First-principles data

Within r2SCAN+rVV10, the reaction O-[C4H12NSi]* + MoOCl4 → O-MoCl4(O[C4H12NSi])* at a full inhibitor layer of bis(dimethylamino)dimethylsilane (bound by SiMe2(NMe2)2 + H* → SiC4H12N* + C2H7N; 2.1 per nm²) on a-SiO₂ (4.1 OH/nm²) (A = 1.45 nm² per cell) (remark: not checked against measurements; one patch of a glass that a learned potential made; the adsorbed precursor is ionized, so this holds only at about one per cell; the slab has a lower form) is found to have an activation barrier relative to the adsorbed state of 2.07 eV. Within rev-vdW-DF2//r2SCAN+rVV10, the etch step (*Ge)2SiCl2 + HCl(g) → (*Ge)SiCl3 + *GeH (HCl breaking the Si-Ge back bond; once the site has reacted with 1 Cl2; Ge in place of two of the site's Si neighbours) on Si(100)(2×1)-Cl, one Cl atop each dimer atom (surface area of 1.18 nm² per cell) (remark: r2SCAN+rVV10 missed its lab check on barriers; a lower path may exist; includes the strain of a crowded layer) is found to have an E_a from the adsorbed state of 1.75 eV, a transition-state energy relative to the separated reactants of 1.60 eV, a transition-state energy relative to the final state, E_TS − E_FS of 1.62 eV and an overall barrier (largest rise from any state to a later one) of 1.75 eV. The etch step *Ga + *OH + HF(g) + NH3(g) → *Ga-F + H2O(g) + NH3(g) (HF turning OH into H2O, with NH3 as the proton's relay, with its F going to Ga) on amorphous InGaZnO4 with 6.9 OH per nm² (1.16 nm² cell) was studied in ωB97M-V//r2SCAN+rVV10 (remark: not checked against measurements; a higher saddle may lie on the way; one patch of a glass that a learned potential made; the saddle covers only a later part of the step; the surface is metastable, as it has a lower form), where its forward activation energy, relative to the initial state (IS) equals 0.24 eV, its transition-state energy relative to the separated reactants equals -1.55 eV and its overall energy barrier, desorption included (largest energy rise from any state to any later state) equals 1.45 eV. The reaction NH3(g) → NH2* + H* (dissociative adsorption; NH2 goes to the Ga rest atom and H to the Ga adatom) at an adatom and the nearest rest atom (bare Ga and bare Ga) on clean GaN(0001)-(2×2) with Ga adatoms (A = 1.05 nm² per surface cell) was studied in rev-vdW-DF2//r2SCAN+rVV10 (remark: r2SCAN+rVV10 missed its lab check on barriers), where its E_a from the adsorbed state equals 1.16 eV, its transition-state energy relative to the separated reactants equals -0.44 eV and its reverse barrier height E_b,rev equals 0.69 eV. Within rev-vdW-DF2//r2SCAN+rVV10, the reaction HfCp2Me2 → Hf(C5H5)2Me* + Me* (HfCp2Me2 = bis(cyclopentadienyl)dimethylhafnium) on a-HfO₂ (6.7 OH/nm²) (A = 1.19 nm² per cell) (remark: r2SCAN+rVV10 missed its lab check on barriers; a lower path may exist; one patch of a glass that a learned potential made) is found to have an activation barrier relative to the adsorbed state of 1.38 eV and a transition-state energy relative to the separated reactants of 0.37 eV. The reaction hexyne → C6H9* + H* (by C-H scission, on the surface's metal atoms; hexyne = 3-hexyne) on pristine TiN(100) (A = 1.16 nm² per cell) was studied in optB88-vdW//r2SCAN+rVV10 (remark: r2SCAN+rVV10 missed its lab check on barriers), where its activation barrier relative to the adsorbed state equals 1.23 eV and its transition-state energy relative to the separated reactants equals 0.28 eV. Within HSE06-D3(BJ)//r2SCAN+rVV10, the reaction N-SiH2(NEt2)* + N → N-SiH(NEt2)* + NH (hydrogen abstraction by a radical; following N-H* + SiH2(NEt2)2 → N-SiH2(NEt2)* + HNEt2; the grafted Si is bonded to one NH of the surface) on (0001)-oriented beta-Si₃N₄ with surface concentrations of 6.0 NH₂/nm2 and 6.0 NH/nm2 (in-plane supercell area of 1.50 nm²) (remark: not checked against measurements) is found to have an activation energy E_a measured from the adsorbed state of 0.32 eV, a transition-state energy relative to the separated reactants of 0.25 eV, a ΔE‡_rev (adsorbed products → TS) of 0.33 eV and an overall activation energy (maximum energy increase from any state to any later state, including desorption) of 0.33 eV. The reaction Mo(PhEt)2 → C16H19Mo* + H* (by C-H scission; Mo(PhEt)2 = bis(ethylbenzene)molybdenum) at a full inhibitor layer of 3-hexyne (bound by hexyne → C6H9* + ½ H2; 3.4 per nm²), less one molecule per cell, on bare W(110) (1.48 nm² cell) was studied in r2SCAN+rVV10 (remark: not checked against measurements), where its activation barrier relative to the adsorbed state equals 0.86 eV. Within RPBE//r2SCAN+rVV10, the reaction HfCl4 → HfCl3* + Cl* (dissociative adsorption) on bare Mo(110) surface (A = 1.12 nm² per surface cell) (remark: r2SCAN+rVV10 missed its lab check on barriers) is found to have an E_a from the adsorbed state of 0.07 eV, a transition-state energy relative to the separated reactants of -0.92 eV and a reverse barrier height E_b,rev of -0.01 eV. Within r2SCAN+rVV10, the etch step H(g) → H (on its neighbour Ge), with the surface's Ge-Ge parted (the first reaction of H• near the Ge-Ge back bond of (*Ge)2GeCl2; once the site has reacted with 1 Cl2) on Ge(100)(2×1)-Cl, one Cl atop each dimer atom (surface area of 1.28 nm² per cell) (remark: this method missed its lab check on barriers; a lower path may exist; another bond may react more easily; includes the strain of a crowded layer; semilocal DFT tends to lower or remove radicals' barriers; the saddle may be that of another motion) is found to have an E_a from the adsorbed state of 0.01 eV, a transition-state energy relative to the separated reactants of -0.07 eV, a transition-state energy relative to the final state, E_TS − E_FS of 1.02 eV and an overall barrier (largest rise from any state to a later one) of 0.01 eV. The reaction MoOF4 → MoOF3* + F* on a-TiO₂ (4.1 OH/nm²) (A = 1.46 nm² per cell) was studied in optB88-vdW//r2SCAN+rVV10 (remark: r2SCAN+rVV10 missed its lab check on barriers; a lower path may exist; one patch of a glass that a learned potential made), where its activation barrier relative to the adsorbed state equals 0.62 eV and its transition-state energy relative to the separated reactants equals -0.67 eV. The etch step *Cu + *F → CuF(g) (the Cu is an adatom, and takes F from the terrace) on Cu(100) bearing 1.0 terrace F per nm² (surface area of 1.01 nm² per cell) was studied in r2SCAN+rVV10 (remark: not checked against measurements; a higher saddle may lie on the way), where its activation barrier equals 0.21 eV, its barrier for the reverse step, starting from the adsorbed products equals 0.16 eV and its overall energy barrier, desorption included (largest energy rise from any state to any later state) equals 3.33 eV. Within HSE06-D3(BJ)//r2SCAN+rVV10, the ligand transfer F* + SiCl4 → Cl* + SiFCl3, which hands Cl to a top Zr atom (originally bonded to 5 F and 3 O) on fluorinated monoclinic ZrO2(-111), with 18.0 F per nm² (1.33 nm² cell) (remark: r2SCAN+rVV10 missed its lab check on barriers; a higher saddle may lie on the way; the starting site has a lower form; the surface is metastable, as it has a lower form) is found to have an E_a from the adsorbed state of 0.98 eV, a transition-state energy relative to the separated reactants of 0.39 eV and a barrier for the reverse step, starting from the adsorbed products of 0.57 eV. Within HSE06-D3(BJ)//r2SCAN+rVV10, the reaction N-H* + WF6 → N-WF5* + HF (first ligand exchange) on AlN(101̄0) surface with every top-layer Al capped by one NH₂ and every top-layer N capped by one H (A = 0.93 nm² per surface cell) (remark: r2SCAN+rVV10 missed its lab check on barriers; other bonds change too) is found to have an E_a from the adsorbed state of 0.89 eV, a transition-state energy relative to the separated reactants of -0.57 eV, a ΔE‡_rev (adsorbed products) of 1.23 eV and an overall activation energy, largest rise from any state to a later one, with desorption included of 0.89 eV. Within rev-vdW-DF2//r2SCAN+rVV10, the reaction Ru(C6H6)(chd) → C12H13Ru* + H* (by C-H scission; Ru(C6H6)(chd) = (benzene)(1,3-cyclohexadiene)ruthenium) on a-MoO₃ with 4.1 OH/nm² (Mo native oxide model) (A = 1.46 nm² per cell) (remark: r2SCAN+rVV10 missed its lab check on barriers; a lower path may exist; its electronic state is in doubt; one patch of a glass that a learned potential made) is found to have an activation barrier relative to the adsorbed state of 1.49 eV and a transition-state energy relative to the separated reactants of 0.03 eV. Within HSE06-D3(BJ)//r2SCAN+rVV10, the reaction O-H* + Al(OiPr)3 → O-Al(OiPr)2* + iPrOH (first ligand exchange) on hydroxylated α-Al2O3(0001), with 15.3 bridging OH per nm² (1.37 nm² cell) (remark: r2SCAN+rVV10 missed its lab check on barriers) is found to have an E_a from the adsorbed state of 0.40 eV and a transition-state energy relative to the separated reactants of -2.76 eV.